When tetragonal LaSc₂Ga₃ [P4/mmm, No. 123] (-0.8% biaxial strain in the (001) plane) is calculated with r²SCAN, the unit cell dimension a is 3.441 Å, the lattice parameter c is 10.62 Å, the ρ is 5.788 g/cm3, the mean nearest-neighbour distance is 2.951 Å, the minimum distance from Ga to its nearest neighbors is 2.886 Å and the distance from Ga to its farthest first-shell neighbor is 3.441 Å.
We ran r²SCAN on MnCoNi4 [Pmmm] and found that its unit cell dimension a is 2.527 Å, its lattice constant b is 3.455 Å, its lattice parameter c is 7.590 Å, its ρ is 8.735 g/cm3, its mean nearest-neighbour distance is 2.470 Å and its average distance from Co to its 12 nearest neighbors is 2.477 Å.